Calculated properties

Compound & Case & Functional & Remark & Result \\
\hline
reaction [Ni(H$_2$O)$_6$]²⁺ + C$_3$H$_4$N$_2$ ⇌ [Ni(C$_3$H$_4$N$_2$)(H$_2$O)$_5$]²⁺ + H$_2$O in aqueous solution & ligand, in any protonation state: imidazole & PBE0-D3(BJ)/SMD//B3LYP-D4 with 12 explicit outer waters & the same calculation in ωB97M-V/SMD missed its lab check; the method's mean absolute error on like measurements is 2.2 log units & log K for binding at 25 °C 4.7 \\
Si vacancy near the interface of HfO2/SiO2 on Si0.75Ge0.25(001) strained to Si & 7.3 Å into the Si0.75Ge0.25 from interface 1, the upper (001) face of Si0.75Ge0.25 against SiO2, at a site bonded to 2 Ge + 2 Si & HSE06 & one site in one model; not converged with the cell's size; this method missed its lab check & effective Hubbard correlation energy U of the defect at charge -1 0.36 eV \\